Calculated properties

Ca2SiB2O7 (P-42_1m) by r²SCAN => ν of the strongest IR band 1214 1/cm, integrated IR intensity (strongest peak) 2073 km/mol, total IR intensity 10397 km/mol, ω_LO,max 1343 1/cm
InOF (Fddd) by r²SCAN => ν of the strongest IR band 374 1/cm, integrated IR intensity (strongest peak) 418 km/mol, total IR intensity 1362 km/mol, ω_LO,max 594 1/cm
TiSrSi3O9 (P-6c2) by r²SCAN => ν of the strongest IR band 918 1/cm, integrated IR intensity (strongest peak) 3782 km/mol, total IR intensity 14262 km/mol, ω_LO,max 1120 1/cm
MoGd6O12 (R-3) by r2SCAN and HSE06 => ν of the strongest IR band 312 1/cm, integrated IR intensity (strongest peak) 6510 km/mol, total IR intensity 21862 km/mol, ω_LO,max 682 1/cm